Calculated properties

[HSE06 on r2SCAN geometries] amorphous In-Zn-O with In:Zn = 1:2, Zn atom (bonded to 5 O; to 4 O without the defect; 3.07 Å from the defect) at an O vacancy holding one H (charge +1; as H on metal; the missing O was bonded to 1 In and 3 Zn; nearest metals Zn at 1.7 Å, Zn at 2.0 Å, Zn at 2.3 Å, In at 2.8 Å and In at 3.1 Å) (remark: such values missed their lab check; a learned potential made the glass; includes a lasting rearrangement of the glass): quadrupole coupling C_Q of ⁶⁷Zn = 15.8 MHz
[r2SCAN] amorphous Ga-Zn oxide (Ga:Zn = 1:5), Zn atom (bonded to 4 O; 3.59 Å from the defect) at interstitial H (charge -1; as a hydroxyl; nearest metals Ga at 2.4 Å, Zn at 2.4 Å, Zn at 2.8 Å, Zn at 3.0 Å and Zn at 3.1 Å) (remark: such values missed their lab check; a learned potential made the glass; metals trap two of the electrons, and in HSE06 such forms are almost never as stable as charge +1; includes a lasting rearrangement of the glass): quadrupole coupling C_Q of ⁶⁷Zn = 21.6 MHz, field-gradient asymmetry η = 0.47